Formula & Symmetry & Case & Theory & Remark & Result \\
\hline
MoGaAs (molybdenum gallium arsenide) & Fmm2, no. 42 & at a (110) biaxial strain of +0.8% & LDA & - & density of states N(E) averaged over approximately EF ± 0.4 eV 0.286 states/eV per atom \\
Ta2NbSi6 & C222 & - & AM05 & - & density of states N(E) averaged over approximately EF ± 0.4 eV 0.308 states/eV per atom \\
WMoTe₄ (tungsten molybdenum telluride) & P2₁/m, no. 11 & - & PBE+rVV10L & - & density of states N(E) averaged over approximately EF ± 0.4 eV 0.337 states/eV per atom \\
TaWS₂Se₂ & P3m1, no. 156 & neutral sulfur self-interstitial, supercell size: 24 atoms & rev-vdW-DF2 & - & density of states N(E) averaged over approximately EF ± 0.4 eV 0.300 states/eV per atom \\
KFeF3 & I4/mcm & neutral K vacancy, 30-atom cell & PBEsol & - & density of states N(E) averaged over approximately EF ± 0.4 eV 0.643 states/eV per atom; spin polarization near the Fermi level -99.99 %; total spin magnetic moment of the cell 25 Bohr magnetons; maximum local spin moment 3.489 Bohr magnetons \\
Si₇C₃Ge₄ & R3m, no. 160 & substitutional phosphorus impurity at the germanium site (next to 4 Si), 25% P-doped & PBEsol & - & density of states N(E) averaged over approximately EF ± 0.4 eV 0.193 states/eV per atom \\
InGa₂SbBi₂ & P3m1, no. 156 & neutral bismuth vacancy (next to 3 Ga and 1 In), supercell size: 24 atoms & PBEsol & - & density of states N(E) averaged over approximately EF ± 0.4 eV 0.246 states/eV per atom \\
Hf₂Zr₂C₃N & R3̄m, no. 166 & neutral oxygen interstitial defect, supercell size: 32 atoms & PBEsol & - & density of states N(E) averaged over approximately EF ± 0.4 eV 0.188 states/eV per atom \\
ZrMoN₂ (zirconium molybdenum nitride) & P6̄m2, no. 187 & substitutional oxygen impurity at the nitrogen site, on 1 of 18 sublattice sites & PBE & - & density of states N(E) averaged over approximately EF ± 0.4 eV 0.522 states/eV per atom \\
K8Sb5P & Cm & - & PBE & - & density of states N(E) averaged over approximately EF ± 0.4 eV 0.304 states/eV per atom; E_mix (ref. K₄Sb₃ and K₄P₃, both Cmcm) 15.69 meV per atom \\
zirconium(III) chloride (ZrCl₃) & P6₃/mcm, no. 193 & substitutional hafnium impurity at the zirconium site, 25% Hf-doped & LAK & - & density of states N(E) averaged over approximately EF ± 0.4 eV 0.225 states/eV per atom \\
Y2CoGa8 & P4/mmm & In substituting for Ga (site 3 of 3), 12.5% In & LDA & - & density of states N(E) averaged over approximately EF ± 0.4 eV 0.340 states/eV per atom \\
Y₃Sc₃FeP₂ (yttrium scandium iron phosphide) & Amm2, no. 38 & - & AM05 & - & density of states N(E) averaged over approximately EF ± 0.4 eV 1.020 states/eV per atom \\
W₂MoGe₂Si₄ & Imm2, no. 44 & substitutional arsenic impurity at the silicon site (next to 4 Ge, 1 Mo, 1 Si and 4 W), on 1 of 12 sublattice sites & PBE & - & density of states N(E) averaged over approximately EF ± 0.4 eV 0.212 states/eV per atom \\
Hf₂SiAs₃ & P4̄m2, no. 115 & - & r2SCAN & - & density of states N(E) averaged over approximately EF ± 0.4 eV 0.277 states/eV per atom \\
In₂GaSb₃ (indium gallium antimonide) & P3m1, no. 156 & neutral indium vacancy (site 1 of 2), supercell size: 24 atoms & PBE+D3 & - & density of states N(E) averaged over approximately EF ± 0.4 eV 0.352 states/eV per atom \\
4H-Ag & P63/mmc & Cd substituting for Ag (site 2 of 2), 1 in 36 & PBE & - & density of states N(E) averaged over approximately EF ± 0.4 eV 0.270 states/eV per atom \\
Li2AgIn2 & R3m & - & PBE & - & density of states N(E) averaged over approximately EF ± 0.4 eV 0.231 states/eV per atom \\
alpha-LiBi & - & substitutional zinc impurity at the lithium site, 25% Zn-doped & vdW-DF-C09 & - & density of states N(E) averaged over approximately EF ± 0.4 eV 0.356 states/eV per atom \\
TaWN₂ (tantalum tungsten nitride) & Pmm2, no. 25 & substitutional titanium impurity at the tantalum site, on 1 of 8 sublattice sites & r2SCAN & - & density of states N(E) averaged over approximately EF ± 0.4 eV 0.353 states/eV per atom \\
Pt2Mo-type VNi2 & Immm & under -0.5% of biaxial strain in the (100) plane & r2SCAN & - & density of states N(E) averaged over approximately EF ± 0.4 eV 0.821 states/eV per atom \\
IrCo2 & Immm & under +4.5% of biaxial strain in the (010) plane & r2SCAN & - & density of states N(E) averaged over approximately EF ± 0.4 eV 1.155 states/eV per atom; maximum local spin moment 1.991 Bohr magnetons \\
LaSbTe & P4/nmm, no. 129 & neutral lanthanum vacancy, supercell size: 24 atoms & r2SCAN+D3(BJ) & doubtful & density of states N(E) averaged over approximately EF ± 0.4 eV 0.476 states/eV per atom \\
intermetallic TaNbWRu₉ & P3m1, no. 156 & - & PBE & - & density of states N(E) averaged over approximately EF ± 0.4 eV 1.024 states/eV per atom \\
intermetallic W₂Ta & P3̄m1, no. 164 & substitutional rhenium impurity at the tantalum site, on 1 of 9 sublattice sites & vdW-DF-cx & doubtful & density of states N(E) averaged over approximately EF ± 0.4 eV 0.431 states/eV per atom \\
Ge7C & P-3m1 & neutral Ge vacancy (site 5 of 7), 48-atom cell & LDA & - & density of states N(E) averaged over approximately EF ± 0.4 eV 0.173 states/eV per atom \\
WTi₄C₅ (tungsten titanium carbide) & R3̄m, no. 166 & substitutional nitrogen impurity at the carbon site (site 3 of 3), 6.67% N-doped & PBE & - & density of states N(E) averaged over approximately EF ± 0.4 eV 0.199 states/eV per atom \\
TiVC₂ (titanium vanadium carbide) & R3̄m, no. 166 & neutral carbon vacancy, supercell size: 28 atoms & r2SCAN & - & density of states N(E) averaged over approximately EF ± 0.4 eV 0.359 states/eV per atom \\
intermetallic VZn₃ & Pm3̄m, no. 221 & substitutional niobium impurity at the vanadium site, on 1 of 8 sublattice sites & RPBE & - & density of states N(E) averaged over approximately EF ± 0.4 eV 0.480 states/eV per atom \\
HfMoPb₂S₄ (hafnium molybdenum lead sulfide) & P6̄m2, no. 187 & neutral molybdenum vacancy, supercell size: 32 atoms & PBE & - & density of states N(E) averaged over approximately EF ± 0.4 eV 0.523 states/eV per atom \\
TaMoC2 & P-6m2 & Nb substituting for Ta, 1 in 9 & PBE & - & density of states N(E) averaged over approximately EF ± 0.4 eV 0.468 states/eV per atom \\
Si₂CGe & R3m, no. 160 & neutral carbon-on-germanium antisite defect, supercell size: 28 atoms & LDA & - & density of states N(E) averaged over approximately EF ± 0.4 eV 0.149 states/eV per atom \\